Calculated properties

wurtzite InBi | MACE-MPA-0 (machine-learned potential) | energy relative to the Immm structure: 1.58 meV/atom